Calculated properties

[r²SCAN and HSE06] Ba₂CuO₆U (I4/mmm, no. 139) (remark: has imaginary modes): clamped-ion dielectric permittivity ε(∞) = 4.41, refractive index = 2.10, optical birefringence = 0.093, reflectance in the transparent region below the gap = 0.126, high-frequency polarizability α∞ = 18.9 Å³ per formula unit, highest polar LO phonon frequency = 702 cm⁻¹